Compound & System & Theory & Remark & Result \\
\hline
α-cristobalite SiO2(101) with 4.9 single silanols per nm² & band of the Mo-O stretch of O bonded to Mo (one mode per cell) at the reacting site before the step O-MoOCl3* + H2O → O-MoOCl2(OH)* + HCl (earlier: MoOCl4 binds at O-H and loses Cl as HCl), 1.6 nm² cell & PBEsol & not checked against measurements; rough, from few k-points & IR intensity per cell summed over both in-plane directions 78 km/mol \\
β-Si3N4(0001) with 6.0 NH2 and 6.0 NH per nm² & band of the bend of NH bonded to two Si (the lower in wavenumber of 2 such; one mode per cell) at the reacting site after the step N-H* + N-Hf(NH2)3* → (N)2Hf(NH2)2* + NH3 (earlier: HfCl4 binds at N-H and loses Cl as HCl, then NH3 replaces the grafted group's Cl with NH2, releasing HCl (three times)), 1.5 nm² cell & PBEsol & not checked against measurements; the product may have lower forms; less sure, as it couples to atoms that were held; rough, from few k-points & IR intensity per cell summed over both in-plane directions 130 km/mol \\
Si(110) with adsorbed H covering the rest of the surface & band of the Si-H stretch of SiH bonded to three Si (one mode per cell) at the reacting site before the step Cl* + H* → HCl(g) (at two top atoms that face each other across a trough (Ge-Cl and Ge-H)), in-plane cell area of 1.3 nm² & r2SCAN+rVV10 & not checked against measurements & out-of-plane IR intensity per cell 5.2 km/mol \\